Within r²SCAN+rVV10, the reaction H2S(g) → SH* + H* (dissociative adsorption; SH goes to the Ga atom and H to the As atom) at two bonded surface atoms (bare Ga and bare As) on GaAs(110) clean surface (1.35 nm² cell) is found to have a d(S-Ga) of the new bond, product of 2.23 angstrom and a d(H-As) of the new bond, product of 1.51 angstrom.